First-principles data

compound & case & theory & remark & result \\
\hline
the gas-phase abstraction Ga(C2H5)3 + O → Ga(CH3CH)(C2H5)2 + OH & - & r2SCAN-D4//ωB97X-D3(BJ) & - & reaction enthalpy at 298 K -63.6 kJ/mol \\
exchange reaction WF₆(g) + Ga(CH₃)₃(g) → W(CH₃)F₅(g) + Ga(CH₃)₂F(g) & - & PBE0-D3(BJ)//ωB97X-D3(BJ) & not checked against measurements & reaction enthalpy at 298 K 42.1 kJ/mol \\
exchange reaction Pt(CH₃)₂F₄(g) + Al(CH₃)₃(g) → Pt(CH₃)₃F₃(g) + Al(CH₃)₂F(g) & - & PBE0-D3(BJ)//ωB97X-D3(BJ) & not checked against measurements; a species has a lower, rearranged form & reaction enthalpy at 298 K -222.9 kJ/mol \\
gas-phase conversion of W(NH₂)₂F₄ to W(NH₂)₃F₃ via protonolysis by NH₃ with release of HF & - & CCSD(T)//ωB97X-D3(BJ) & the same calculation in ωB97M-V missed its lab check on transition metals' reaction enthalpies & reaction enthalpy at 298 K 33.4 kJ/mol \\
the gas-phase silylation Hf(N(CH3)2)3Cp + SiH4 → Hf(N(CH3)2)3(SiH3) + CpH & - & PW6B95-D3(BJ)//ωB97X-D3(BJ) & not checked against measurements & reaction enthalpy at 298 K 166.9 kJ/mol \\
insertion RhCl(PF₃)₂(g) + SiCl₂(g) → Rh(SiCl₃)(PF₃)₂(g) & - & r2SCAN-D4//ωB97X-D3(BJ) & the same calculation in ωB97M-V missed its lab check on transition metals' reaction enthalpies; the bond is only partly broken in the product & reaction enthalpy at 298 K -235.0 kJ/mol \\
gas-phase reaction Hf(CH3)2Cp2 + Si(OH)(NH2)3 → Hf(OSi(NH2)3)(CH3)2Cp + CpH & second reactant: a molecular model of a silanol on nitride; surface modeled: silicon nitride & r2SCAN-D4//ωB97X-D3(BJ) & not checked against measurements; the new group bends back onto the metal, which a surface may not allow & reaction enthalpy at 298 K -12.0 kJ/mol \\
exchange reaction WHBr₄(g) + BH₃(g) → WH₂Br₃(g) + BH₂Br(g) & - & r2SCAN-D4//ωB97X-D3(BJ) & not checked against measurements; strong spin-orbit coupling is left out & reaction enthalpy at 298 K -1.8 kJ/mol \\
exchange reaction PtF₆(g) + In(CH₃)₃(g) → Pt(CH₃)F₅(g) + In(CH₃)₂F(g) & - & ωB97M-V//ωB97X-D3(BJ) & not checked against measurements; a species has a lower, rearranged form; strong spin-orbit coupling is left out; a species is a high-lying triplet, not what would really form & reaction enthalpy at 298 K -232.6 kJ/mol; Gibbs energy of reaction at 100 °C and 1 bar -244.4 kJ/mol; Gibbs energy of reaction at 200 °C and 1 bar -247.5 kJ/mol; Gibbs energy of reaction at 300 °C and 1 bar -250.5 kJ/mol; Gibbs energy of reaction at 400 °C and 1 bar -253.6 kJ/mol \\
gas-phase protolysis MoH2Cp2 + HN(CH3)2 → MoH(N(CH3)2)Cp2 + H2 & - & PBE0-D3(BJ)//ωB97X-D3(BJ) & the same calculation in ωB97M-V missed its lab check on transition metals' reaction enthalpies & reaction enthalpy at 298 K 56.3 kJ/mol \\
the gas-phase ligand exchange MoO2(acac)2 + Al(CH3)2Cl → MoO2(acac)Cl + Al(acac)(CH3)2 & acac: acetylacetonate & PBE0-D3(BJ)//ωB97X-D3(BJ) & not checked against measurements & reaction enthalpy at 298 K -83.7 kJ/mol \\
gas-phase protolysis TaH3Cp2 + CH3OH → TaH3(CH3O)Cp + CpH & - & ωB97M-V//ωB97X-D3(BJ) & this method missed its lab check on transition metals' reaction enthalpies & reaction enthalpy at 298 K 74.3 kJ/mol; Gibbs energy of reaction at 100 °C and 1 bar 58.7 kJ/mol; Gibbs energy of reaction at 200 °C and 1 bar 55.0 kJ/mol; Gibbs energy of reaction at 300 °C and 1 bar 51.5 kJ/mol; Gibbs energy of reaction at 400 °C and 1 bar 48.0 kJ/mol \\
homogeneous gas reaction SnCl₂ + GeH₃ → SnCl + GeH₃Cl (abstraction route) & - & r2SCAN-D4//ωB97X-D3(BJ) & - & reaction enthalpy at 298 K 0.0 kJ/mol \\
exchange reaction TaH₂I₃(g) + AlH₃(g) → TaH₃I₂(g) + AlH₂I(g) & - & PBE0-D3(BJ)//ωB97X-D3(BJ) & not checked against measurements & reaction enthalpy at 298 K 5.2 kJ/mol \\
gas-phase abstraction Rh(MeCp)(chd) + H → Rh(cyclo[CH2CHCHCHCHCH])(MeCp) + H2 & chd: 1,3-cyclohexadiene & ωB97M-V//ωB97X-D3(BJ) & this method missed its lab check on transition metals' reaction enthalpies & reaction enthalpy at 298 K -92.9 kJ/mol; Gibbs energy of reaction at 100 °C and 1 bar -104.3 kJ/mol; Gibbs energy of reaction at 200 °C and 1 bar -107.4 kJ/mol; Gibbs energy of reaction at 300 °C and 1 bar -110.6 kJ/mol; Gibbs energy of reaction at 400 °C and 1 bar -113.8 kJ/mol \\
gas-phase ligand exchange Ru(acac)2(CO)2 + Al(CH3)2Cl → Ru(acac)Cl(CO)2 + Al(acac)(CH3)2 & acac: acetylacetonate & r2SCAN-D4//ωB97X-D3(BJ) & not checked against measurements & reaction enthalpy at 298 K -24.9 kJ/mol \\
gas-phase conversion of In(OH)F₂ to In(OH)₂F via protonolysis by H₂O with release of HF & - & CCSD(T)//ωB97X-D3(BJ) & - & reaction enthalpy at 298 K 17.4 kJ/mol \\
homogeneous gas reaction in which Rh(CH₂CHCH₂)(CO)₂ oxidatively adds H₂S to afford RhH(CH₂CHCH₂)(SH)(CO)₂ & - & r2SCAN-D4//ωB97X-D3(BJ) & the same calculation in ωB97M-V missed its lab check on transition metals' reaction enthalpies; a species has a lower, rearranged form; the path may end in a higher isomer of the product & reaction enthalpy at 298 K 3.9 kJ/mol \\
gas-phase conversion of SiHF₂N(CH₃)₂ to SiF₃N(CH₃)₂ via protonolysis by HF with release of H₂ & - & r2SCAN-D4//ωB97X-D3(BJ) & - & reaction enthalpy at 298 K -151.7 kJ/mol \\
gas-phase abstraction Sc(Me-amd)Cp2 + OH → Sc(CH3NC(CH3)NCH2)Cp2 + H2O & Me-amd: N,N'-dimethylacetamidinate & r2SCAN-D4//ωB97X-D3(BJ) & the same calculation in ωB97M-V missed its lab check on transition metals' reaction enthalpies & reaction enthalpy at 298 K -142.4 kJ/mol \\
exchange reaction ScBr₃(g) + SiH₂Cl₂(g) → ScHBr₂(g) + SiHBrCl₂(g) & - & PW6B95-D3(BJ)//ωB97X-D3(BJ) & not checked against measurements & reaction enthalpy at 298 K 136.5 kJ/mol \\
gas-phase protolysis W((CH3)3CN)2(N(CH3)2)2 + HCOOH → W((CH3)3CN)2(N(CH3)2)(HCOO) + HN(CH3)2 & - & ωB97M-V//ωB97X-D3(BJ) & this method missed its lab check on transition metals' reaction enthalpies & reaction enthalpy at 298 K -37.6 kJ/mol; Gibbs energy of reaction at 100 °C and 1 bar -36.0 kJ/mol; Gibbs energy of reaction at 200 °C and 1 bar -36.0 kJ/mol; Gibbs energy of reaction at 300 °C and 1 bar -36.2 kJ/mol; Gibbs energy of reaction at 400 °C and 1 bar -36.3 kJ/mol \\
gas-phase reaction CoCp2 + Si(OH)3(Si(OH)3) → Co(Si(OH)3)Cp + Si(OH)3(cyclo[CHCHCHCHCH]) & second reactant: a molecular model of an oxygen vacancy, which is an Si-Si bond; surface modeled: silica & r2SCAN-D4//ωB97X-D3(BJ) & not checked against measurements; a ground state's spin is unsure & reaction enthalpy at 298 K 150.6 kJ/mol \\
gas-phase oxidative addition Mo(EtCp)2 + Si2H6 → Mo(EtCp)2(SiH3)2 & - & ωB97M-V//ωB97X-D3(BJ) & this method missed its lab check on transition metals' reaction enthalpies & reaction enthalpy at 298 K -179.9 kJ/mol; Gibbs energy of reaction at 100 °C and 1 bar -102.0 kJ/mol; Gibbs energy of reaction at 200 °C and 1 bar -81.3 kJ/mol; Gibbs energy of reaction at 300 °C and 1 bar -60.7 kJ/mol; Gibbs energy of reaction at 400 °C and 1 bar -40.2 kJ/mol \\
gas-phase conversion of TiI₄ to Ti(CH₃S)I₃ via protonolysis by CH₃SH with release of HI & - & PBE0-D3(BJ)//ωB97X-D3(BJ) & the same calculation in ωB97M-V missed its lab check on transition metals' reaction enthalpies & reaction enthalpy at 298 K 34.8 kJ/mol \\
gas-phase ligand exchange Al(CH3CH(CH3)O)(CH3)2 + GeH4 → AlH(CH3CH(CH3)O)(CH3) + GeH3CH3 & - & PW6B95-D3(BJ)//ωB97X-D3(BJ) & not checked against measurements & reaction enthalpy at 298 K 17.0 kJ/mol \\
gas-phase ligand exchange PtH2(MeCp)(CH3) + SiH4 → PtH3(MeCp) + SiH3CH3 & - & r2SCAN-D4//ωB97X-D3(BJ) & not checked against measurements & reaction enthalpy at 298 K -63.7 kJ/mol \\
the gas-phase protolysis SiBrI3 + HI → SiI4 + HBr & - & r2SCAN-D4//ωB97X-D3(BJ) & - & reaction enthalpy at 298 K 9.8 kJ/mol \\
gas-phase conversion of Rh(OH)Cl₂ to Rh(OH)₂Cl via protonolysis by H₂O with release of HCl & - & r2SCAN-D4//ωB97X-D3(BJ) & the same calculation in ωB97M-V missed its lab check on transition metals' reaction enthalpies; a ground state's spin is unsure & reaction enthalpy at 298 K 43.5 kJ/mol \\
gas-phase ligand exchange Ti(CH3)2Cp2 + AlCl3 → Ti(CH3)Cp2Cl + Al(CH3)Cl2 & - & ωB97M-V//ωB97X-D3(BJ) & not checked against measurements & reaction enthalpy at 298 K -46.0 kJ/mol; Gibbs energy of reaction at 100 °C and 1 bar -53.5 kJ/mol; Gibbs energy of reaction at 200 °C and 1 bar -55.1 kJ/mol; Gibbs energy of reaction at 300 °C and 1 bar -56.5 kJ/mol; Gibbs energy of reaction at 400 °C and 1 bar -57.9 kJ/mol \\
gas-phase conversion of GaF₃ to Ga(PH₂)F₂ via protonolysis by PH₃ with release of HF & - & PBE0-D3(BJ)//ωB97X-D3(BJ) & - & reaction enthalpy at 298 K -0.3 kJ/mol \\
gas-phase conversion of TiBr₃Cl to TiBr₂Cl₂ via protonolysis by HCl with release of HBr & - & PW6B95-D3(BJ)//ωB97X-D3(BJ) & the same calculation in ωB97M-V missed its lab check on transition metals' reaction enthalpies & reaction enthalpy at 298 K 1.6 kJ/mol \\